Calculated properties

crystal; symmetry; case; method; remark; result
wurtzite aluminum nitride; P6_3mc; Y atom occupying an Al lattice site (Y_Al), net spin 1 μB at charge +1 and 0 μB at charge 0; HISS; such barriers missed their lab check, and real ones can be far lower; "classical barrier to hole trapping by the defect in charge state 0, from configuration-coordinate curves 0.04 eV; Marcus hole-capture barrier, q = 0 0.05 eV"
cubic magnesium oxide; Fm-3m; vacancy–Sc complex (Va_Mg–Sc_Mg), charge +2, spin 3/2, about C2v symmetry, nucleus: Sc with 6 O at 2.05 to 2.17 Å, part of the defect, 3.57 Å from the atom with the most spin; r2SCAN on HSE06 geometries; -; net spin within the atom's Voronoi cell -0.002 electrons
gas-phase abstraction Pt(CH3)2(cod) + F → Pt(CH2)(CH3)(cod) + HF; -; cod: 1,5-cyclooctadiene; ωB97X-D3(BJ); -; "length of the reacting C–H bond in the first reactant 1.10 angstrom; C–H Mayer bond order in the first reactant (reacting bond) 0.96; q_Hirshfeld(Pt) in the first reactant 0.36 e; q_Hirshfeld(C) at the reaction site in the first reactant -0.27 e"
hexagonal lanthanum oxide; -; Ge–Ge complex (Ge_La–Ge_La), charge -1, spin 1/2, about C1 symmetry, nucleus: O with 1 Ge at 1.82 Å and 3 La at 2.51 to 2.74 Å, 1.82 Å from the atom with the most spin; r2SCAN on HSE06 geometries; this charge is never the stable one; "electric quadrupole interaction constant eQV_zz/h of O-17 -5.14 MHz; net spin within the atom's Voronoi cell 0.108 electrons"
non-crystalline In-Zn oxide of metal composition In:Zn = 5:1; -; "In atom (bonded to 6 O; 3.77 Å from the defect) (the higher in coupling of 2 such) at an O vacancy holding two H (charge 0; as two H on metals; the missing O was bonded to 2 In and 1 Zn; nearest metals Zn at 2.0 Å, In at 2.2 Å, In at 2.5 Å, Zn at 2.7 Å and In at 3.5 Å)"; r2SCAN meta-GGA; "such values missed their lab check, which had only other elements; a learned potential made the glass; includes a lasting rearrangement of the glass"; "¹¹⁵In nuclear quadrupole coupling constant (C_Q) 268 MHz; electric field gradient asymmetry parameter 0.56"
CHCHCCH/Ir(100); -; -; rev-vdW-DF2; -; "net Bader charge of the adsorbate -0.55 e; ΔΦ_ads at an area of 1.19 nm² per adsorbate -0.58 eV; top harmonic vibrational frequency of the adsorbed species 3007 cm^-1"
gaseous Ti(OMe)4(AsH3); -; name: (arsine)tetramethoxotitanium; binary-encounter-Bethe (BEB) theory on Hartree-Fock orbitals with an ωB97M-V threshold; not checked against measurements; "electron-impact TICS at 10 eV 0.0734 Å²; electron-impact TICS at 12 eV 0.542 Å²; electron-impact TICS at 15 eV 2.73 Å²; electron-impact TICS at 20 eV 7.66 Å²; electron-impact TICS at 30 eV 15.7 Å²; electron-impact TICS at 50 eV 22.7 Å²"
corundum-type gallium oxide; -; B atom occupying a Ga lattice site (B_Ga), charge +4, B relaxed off the site, no free-carrier scattering, 1e20 defects/cm³, averaged over directions; HSE06 (partly with r2SCAN force constants) + T-matrix and Boltzmann transport; "the same calculation in r2SCAN missed its lab check on dopants that give free carriers; the defect's scattering is probably a little low; rough, as an atom is too loosely held to be harmonic"; "phonon thermal conductivity at 200 K 11.0 W m-1 K-1; phonon thermal conductivity at 400 K 6.98 W m-1 K-1; phonon thermal conductivity at 600 K 5.25 W m-1 K-1"
non-crystalline Ga-Zn oxide of metal composition Ga:Zn = 1:1; -; "O atom (bonded to 2 Ga and 2 Zn; to 2 Ga and 1 Zn without the defect; 3.05 Å from the defect) at an O vacancy holding one H (charge +1; as H on metal; the missing O was bonded to 2 Ga and 1 Zn; nearest metals Ga at 1.6 Å, Ga at 2.0 Å, Zn at 2.5 Å, Zn at 3.1 Å and Zn at 3.3 Å)"; LAK on r2SCAN geometries; "such values missed their lab check; a learned potential made the glass"; ¹⁷O C_Q 3.05 MHz
monoclinic ZrO2(010) between TiN(001) electrodes with 5.5 more O per nm²; -; "interstitial F (2.1 Å into the monoclinic ZrO2(010) from the electrode's outer plane; nearest its centre are F at 0.0 Å, Ti at 2.1 Å and Zr at 2.2 Å) in a stack"; PBEsol on r2SCAN geometries; "atoms' shifts narrowly missed their lab check; one small model of the interface; includes a wider rearrangement of the stack"; "initial-state O 1s BE shift due to the defect for the atom with the lower of 2 distinct values 3.4 Å from its center -0.03 eV; initial-state O 1s core-level shift (CLS) in binding energy due to the defect for a single atom at 3.4 Å from its centre (higher in value of 2 inequivalent sites there) 0.03 eV; O 1s ΔBE due to the defect (initial state, single atom, r = 3.5 Å from the defect centre) 0.24 eV; Ti 2p ΔBE due to the defect (initial state, single atom, r = 3.5 Å from the defect centre) -0.01 eV"
AlH(CH3)2 adsorbed on Al/Sc-terminated Al3Sc(111) precovered with 8.6 Cl per nm²; -; 1.16 nm² cell; RPBE//rev-vdW-DF2; the same calculation in rev-vdW-DF2 missed its lab check on clean surfaces; E_ads (negative if bound) -0.22 eV
TaN; P-6m2; Zn migration by the vacancy mechanism, on N's site, paired with a vacancy of N; optB86b-vdW on r2SCAN geometries; "the same calculation in r2SCAN missed its lab check; may not be converged with the cell's size"; Q at fixed vacancy concentration 2.53 eV
amorphous HfO2 film on amorphous InGaZn4O7; -; "In atom (bonded to 5 O at 2.09 to 2.33 Å; 3.8 Å from the defect's centre; 4.1 Å into the amorphous InGaZn4O7 from the interface) at a Zn vacancy with added H (charge +2; spin moment 1 μB; 2.5 Å into the amorphous InGaZn4O7 from the interface) in a stack"; PBEsol ΔSCF on HSE06 geometries; "atoms' shifts narrowly missed their lab check; one small model of the interface; the mean of any spin-split line; includes a wider rearrangement of the stack; atoms move off their sites; the passivant doesn't stay bonded at the defect"; XPS binding-energy shift of In 3d from the same atom's defect-free value -0.15 eV
B1 lead selenide; -; N in an interstitial position (N_i); DD-RSH-CAM + a hydrogenic model with r2SCAN's band mass; "a lower state may be missing; spin-orbit coupling matters here, and is left out; this method missed its lab check"; "(0/−) level relative to the valence band maximum 0.00 eV; (0/−) level's depth below the conduction band minimum 0.54 eV"
shorted thin-film capacitor of wurtzite-structured Al0.67Sc0.33N(0001) with Ti-terminated TiN(111) as top and bottom electrodes; -; 8 cation planes thick, ordered alloy with zigzag chains of the rarer cation, rock-salt TiN strained to fit the film, abrupt single-domain model, with Ru in place of the metal of the electrode's first plane at its top interface, polarized away from the top interface, planes counted from the interface that the polarization points away from; r2SCAN+rVV10; "not checked against measurements; the electrode is strained by up to 5.6%; an electrode reconstructed"; "DOS at the Fermi level in cation layer 1 0.022 per eV per cation; DOS at the Fermi level in cation layer 2 0.0014 per eV per cation; DOS at the Fermi level in cation layer 3 0.00029 per eV per cation; DOS at the Fermi level in cation layer 4 7.4e-05 per eV per cation; DOS at the Fermi level in cation layer 5 0.00027 per eV per cation; DOS at the Fermi level in cation layer 6 0.0013 per eV per cation"
initially bare W(110), then modified (added Cl: 1.2 per nm²); -; recoil ejection of WCl from the surface, kick along the outward normal to the group WCl as a whole with ligands that it shared with its neighbours, which has 10 W-W and 2 Cl-W bonds to the surface and whose W lies 1.91 Å below the highest atom, 0.85 nm² cell at 0 K, one trajectory after a recoil of 11.95 eV; r2SCAN molecular dynamics; -; "mag. moment on the WCl (atomic spheres, 16.49 fs) 0.00 Bohr magnetons; mag. moment on the WCl (atomic spheres, 34.4 fs) 0.00 Bohr magnetons; mag. moment on the WCl (atomic spheres, 53.82 fs) 0.00 Bohr magnetons; mag. moment on the WCl (atomic spheres, 74.73 fs) 2.44 Bohr magnetons; mag. moment on the WCl (atomic spheres, 100.56 fs) 3.20 Bohr magnetons; mag. moment on the WCl (atomic spheres, 135.76 fs) 3.56 Bohr magnetons"